Calculated properties

intermetallic Pd<sub>7</sub>Sn [Fm-3m, no. 225] was studied in BEEF-vdW, where its near-Fermi-level density of states (DOS, window half-width ≈ 0.4 eV) equals 1.196 states/eV per atom. Within HSE, the (010) surface of Al2VO5 [Cmcm] (9.3 Å film) is found to have a net magnetization of 0.12 μB/atom. A neutral Ca-on-Ba antisite in BaCaSn2O6 [Pmn21] (40-atom cell, from the pure elements) was studied in HSE, where its E<sub>form</sub> equals -0.17 eV. calcium magnesium platinum phosphide (Ca<sub>2</sub>MgPt<sub>7</sub>P<sub>3</sub>) [I-4m2, no. 119] was studied in MS-B86bl, where its near-Fermi-level density of states (DOS, window half-width ≈ 0.4 eV) equals 0.318 states/eV per atom.